First-principles data

GGA-PBEsol predicts that a (010)-cut slab of NiTi (around 10 angstroms thick, outermost nickel swapped out for platinum) has a workfunction of 4.71 eV.